Calculated properties

In2O3 (Ia-3) with Ga on 1.56% of the In sites (4.8×10²⁰ cm⁻³), periodic array of neutral dopants, site beside 6 O, at the undoped r2SCAN lattice, site symmetry -3, no spin-orbit coupling by r2SCAN meta-GGA (remark: the same calculation in HSE06 missed its lab check; another form is close in energy, and other methods may prefer it) -> theoretical E_g(doped) − E_g(undoped), taken between host-like band edges -0.013 eV
InGaZnO4:Sn (R3m) at a doping concentration of 4.9×10²⁰ cm⁻³ (4% of In replaced), ordered uncharged dopants in a crystal with separate gallium and zinc layers, r2SCAN-optimized lattice of the undoped material, spin-orbit effects ignored by TASK on r²SCAN geometries (remark: the same calculation in HSE06 missed its lab check) -> theoretical E_g(doped) − E_g(undoped), taken between host-like band edges -0.076 eV
Ge:Si (Fd-3m, [Si] = 3.4×10²⁰ cm⁻³, 0.781% of Ge sites), periodically repeated neutral dopants, lattice constants fixed at the undoped r2SCAN values, no SOC, L-point conduction band edge by HSE06 on r²SCAN geometries (remark: this method missed its lab check; the band edge that is followed isn't the host's outermost in this method) -> theoretical E_g(doped) − E_g(undoped), taken between host-like band edges 0.006 eV
indium-doped SiGe (F-43m) with a dopant concentration of 8.7×10²⁰ atoms/cm³ (3.7% of the germanium replaced), ordered alloy, periodic dopants in charge state q = 0, undoped lattice parameters from r2SCAN, w/o SOC by LAK on r²SCAN geometries (remark: the same calculation in HSE06 missed its lab check) -> theoretical E_g(doped) − E_g(undoped), taken between host-like band edges -0.176 eV
silicon-doped GaAs (F-43m) with a dopant concentration of 8.1×10²⁰ atoms/cm³ (3.7% of the gallium replaced), periodically doped with neutral impurities, r2SCAN cell parameters from before doping, excluding SOC by r2SCAN meta-GGA (remark: the same calculation in HSE06 missed its lab check) -> theoretical E_g(doped) − E_g(undoped), taken between host-like band edges -0.084 eV
indium-doped SiGe (F-43m) with a dopant concentration of 7.3×10²⁰ atoms/cm³ (3.12% of the silicon replaced), ordered alloy, periodic dopants in charge state q = 0, undoped lattice parameters from r2SCAN, w/o SOC by r2SCAN meta-GGA (remark: the same calculation in HSE06 missed its lab check) -> theoretical E_g(doped) − E_g(undoped), taken between host-like band edges -0.113 eV
β-Ga2O3 (C2/m) with Ge on 4.17% of the Ga sites (1.6×10²¹ cm⁻³), periodic array of neutral dopants, site beside 4 O, at the undoped r2SCAN lattice, site symmetry m, no spin-orbit coupling by r2SCAN meta-GGA (remark: the same calculation in HSE06 missed its lab check; another form is close in energy, and other methods may prefer it) -> theoretical E_g(doped) − E_g(undoped), taken between host-like band edges -0.119 eV
InGaZnO4 (R3m) with Si on 6.25% of the In sites (7.7×10²⁰ cm⁻³), crystal with Ga and Zn in separate layers, periodic array of neutral dopants, at the undoped r2SCAN lattice, no spin-orbit coupling by r2SCAN meta-GGA (remark: the same calculation in HSE06 missed its lab check) -> theoretical E_g(doped) − E_g(undoped), taken between host-like band edges -0.079 eV
Si3Ge (P-4m2 phase) in which phosphorus substitutes for 6.25% of the germanium (7.5×10²⁰ P atoms per cubic centimeter), ordered alloy, periodic dopants in charge state q = 0, undoped lattice parameters from r2SCAN, w/o SOC by r2SCAN meta-GGA (remark: the same calculation in HSE06 missed its lab check) -> theoretical E_g(doped) − E_g(undoped), taken between host-like band edges -0.007 eV
Al-doped Si3Ge (P-4m2, 1.5×10²¹ cm⁻³, 12.5% of Ge sites substituted), ordered alloy, periodic dopants in charge state q = 0, undoped lattice parameters from r2SCAN, w/o SOC by LAK on r²SCAN geometries (remark: the same calculation in HSE06 missed its lab check) -> theoretical E_g(doped) − E_g(undoped), taken between host-like band edges -0.055 eV
silicon-doped InP (F-43m) with a dopant concentration of 7.3×10²⁰ atoms/cm³ (3.7% of the phosphorus replaced), periodic doping, neutral charge state, lattice vectors held at pristine r2SCAN+rVV10 values, SOC off by LAK on r²SCAN geometries (remark: the same calculation in HSE06 missed its lab check) -> theoretical E_g(doped) − E_g(undoped), taken between host-like band edges -0.128 eV
Si (Fd-3m) with Al on 3.12% of the Si sites (1.5×10²¹ cm⁻³), periodic array of neutral dopants, at the undoped r2SCAN lattice, no spin-orbit coupling by TASK on r²SCAN geometries (remark: the same calculation in HSE06 missed its lab check) -> theoretical E_g(doped) − E_g(undoped), taken between host-like band edges -0.106 eV
1.3×10²¹ cm⁻³ Sn-doped SiC (polytype 4H, P63mc, Si-site dopant fraction 2.78%), neutral dopants periodically arranged on hexagonal sites (4 C neighbors, symmetry 3m), undoped lattice constants from r2SCAN, SOC omitted by r2SCAN meta-GGA (remark: the same calculation in HSE06 missed its lab check; another form is close in energy, and other methods may prefer it) -> theoretical E_g(doped) − E_g(undoped), taken between host-like band edges -0.013 eV
Si3Ge (P-4m2 phase) in which phosphorus substitutes for 3.12% of the germanium (3.8×10²⁰ P atoms per cubic centimeter), ordered alloy, periodic dopants in charge state q = 0, undoped lattice parameters from r2SCAN, w/o SOC by TASK on r²SCAN geometries (remark: the same calculation in HSE06 missed its lab check) -> theoretical E_g(doped) − E_g(undoped), taken between host-like band edges -0.047 eV
InGaZnO4 (R3m) containing 3.1×10²¹ cm⁻³ of Si_In defects (25% of In sites), ordered uncharged dopants in a crystal with separate gallium and zinc layers, r2SCAN-optimized lattice of the undoped material, spin-orbit effects ignored by TASK on r²SCAN geometries (remark: the same calculation in HSE06 missed its lab check) -> theoretical E_g(doped) − E_g(undoped), taken between host-like band edges -0.370 eV
InGaZnO4:Al (R3m) at a doping concentration of 7.7×10²⁰ cm⁻³ (6.25% of In replaced), ordered uncharged dopants in a crystal with separate gallium and zinc layers, r2SCAN-optimized lattice of the undoped material, spin-orbit effects ignored by TASK on r²SCAN geometries (remark: the same calculation in HSE06 missed its lab check) -> theoretical E_g(doped) − E_g(undoped), taken between host-like band edges 0.002 eV
1.0×10²¹ cm⁻³ Ge-doped SiC (polytype 4H, P63mc, Si-site dopant fraction 2.08%), neutral dopants periodically arranged on hexagonal sites (4 C neighbors, symmetry 3m), undoped lattice constants from r2SCAN, SOC omitted by HSE06 on r²SCAN geometries (remark: this method missed its lab check; another form is close in energy, and other methods may prefer it) -> theoretical E_g(doped) − E_g(undoped), taken between host-like band edges 0.012 eV
InGaZnO4 (R3m) containing 3.1×10²¹ cm⁻³ of Nb_Ga defects (25% of Ga sites), crystal with separate Ga and Zn layers, neutral dopants in a periodic supercell, undoped r2SCAN lattice parameters, C_s site symmetry, without SOC by r2SCAN meta-GGA (remark: the same calculation in HSE06 missed its lab check; another form is close in energy, and other methods may prefer it; dopant states pin the Fermi level, so the carrier count is an estimate) -> theoretical E_g(doped) − E_g(undoped), taken between host-like band edges 0.193 eV
Si (Fd-3m) with Bi on 0.463% of the Si sites (2.3×10²⁰ cm⁻³), periodic array of neutral dopants, at the undoped r2SCAN lattice, no spin-orbit coupling by TASK on r²SCAN geometries (remark: the same calculation in HSE06 missed its lab check) -> theoretical E_g(doped) − E_g(undoped), taken between host-like band edges -0.029 eV
β-Ga2O3 (C2/m) with Ge on 8.33% of the Ga sites (3.2×10²¹ cm⁻³), periodic array of neutral dopants, site beside 4 O, at the undoped r2SCAN lattice, site symmetry m, no spin-orbit coupling by r2SCAN meta-GGA (remark: the same calculation in HSE06 missed its lab check; another form is close in energy, and other methods may prefer it) -> theoretical E_g(doped) − E_g(undoped), taken between host-like band edges -0.292 eV
P-substituted 2H-WS2 (P63/mmc, 6.25% of the S sublattice, 2.3×10²¹ dopants/cm³), bulk layered compound, periodic impurities in the neutral charge state, lattice vectors from r2SCAN+rVV10 before doping, SOC off by TASK on r²SCAN+rVV10 geometries (remark: the same calculation in HSE06 missed its lab check) -> theoretical E_g(doped) − E_g(undoped), taken between host-like band edges -0.255 eV
4H-SiC (P63mc) with As on 2.08% of the C sites (1.0×10²¹ cm⁻³), periodic array of neutral dopants, site beside 4 Si (hexagonal), at the undoped r2SCAN lattice, site symmetry 3m, no spin-orbit coupling by r2SCAN meta-GGA (remark: the same calculation in HSE06 missed its lab check; another form is close in energy, and other methods may prefer it) -> theoretical E_g(doped) − E_g(undoped), taken between host-like band edges -0.112 eV
β-Ga2O3 (C2/m) with F on 2.78% of the O sites (1.6×10²¹ cm⁻³), periodic array of neutral dopants, site beside 3 Ga (1 of them tetrahedral), at the undoped r2SCAN lattice, site symmetry m, no spin-orbit coupling by HSE06 on r²SCAN geometries (remark: this method missed its lab check; another form is close in energy, and other methods may prefer it) -> theoretical E_g(doped) − E_g(undoped), taken between host-like band edges -0.240 eV
bismuth-doped SiGe (F-43m) with a dopant concentration of 3.7×10²⁰ atoms/cm³ (1.56% of the germanium replaced), ordered alloy, periodic dopants in charge state q = 0, undoped lattice parameters from r2SCAN, w/o SOC by LAK on r²SCAN geometries (remark: the same calculation in HSE06 missed its lab check) -> theoretical E_g(doped) − E_g(undoped), taken between host-like band edges -0.036 eV